Compound & Symmetry & System & Theory & Remark & Shortest B-As bond length at the B core [angstrom] & Longest B–As bond length in the B dislocation core [angstrom] & Length of the B-B bond at the B dislocation core [angstrom] \\
\hline
BAs (boron monoarsenide) & F$\bar{4}$3m & Shockley partial of 90° character, Burgers vector 1/6⟨112⟩, line along ⟨110⟩, glide plane (111), core structure: glide set, with the single-period reconstruction, dipole array with cores 16 Å apart & r2SCAN & not checked against measurements; the cell has little or no gap, so it may not be converged & 2.00 & 2.20 & 1.80 \\